Computed values

tetragonal BaNd2Mn2O7 in No. 139
functional: r2SCAN+U
highest mode slope: 8.0 cm-1/GPa
highest mode Gruneisen parameter: 2.10
least Gruneisen parameter of modes from 50 cm-1: 0.78
bulk modulus: 158 GPa

triclinic CuV2O6 in No. 2
functional: r²SCAN
highest mode slope: -11.6 cm-1/GPa
highest mode Gruneisen parameter: -0.17
bulk modulus: 14 GPa

trigonal BaCaFe4O8 in No. 162
functional: r2SCAN+U
highest mode slope: 5.7 cm-1/GPa
highest mode Gruneisen parameter: 0.73
least Gruneisen parameter of modes from 50 cm-1: -1.3
bulk modulus: 102 GPa

monoclinic Cs2CdI4 in No. 11
functional: r2SCAN+rVV10
highest mode slope: 11.0 cm-1/GPa
highest mode Gruneisen parameter: 0.70
least Gruneisen parameter of modes from 50 cm-1: 0.5
bulk modulus: 10 GPa